DFT results

Co6Rh (R-3, #148); DFT-PBE; magnetisation μ0M in PBE: 1.60 T